r2SCAN shifted to the HSE06 gap run on BiPaMoO6 (P-31c) finished: calculated excess of the optical onset over the energy gap = 0.03 eV, direct absorption edge (α = 10 μm⁻¹) = 1.61 eV, α_dir(589 nm) = 0.00 per μm, maximum theoretical PV efficiency for a 0.5-micrometer-thick absorber (direct absorption only) = 20.7 %
r2SCAN+U shifted to the HSE06 gap run on CaTi₂O₄ (Pnma, No. 62) finished: calculated excess of the optical onset over the energy gap = 0.20 eV, direct absorption edge (α = 10 μm⁻¹) = 4.26 eV, α_dir(589 nm) = 0.00 per μm, maximum theoretical PV efficiency for a 0.5-micrometer-thick absorber (direct absorption only) = 13.9 %